[r2SCAN+rVV10] bare Cu(100), surface Cu atom (bonded to 8 Cu, and to C of the adsorbate; 0.1 Å above the adsorbate-free surface's top heavy atom; one of 3 alike) beside intact adsorbed Ru(EtCp)2, coverage 0.99 per nm² (remark: partly dissociated, with a bond stretched by over 18%): shortest bond length Cu-Cu = 2.50 Å, longest bond length Cu-Cu = 2.61 Å, bond length Cu-C (to the adsorbate) = 2.20 Å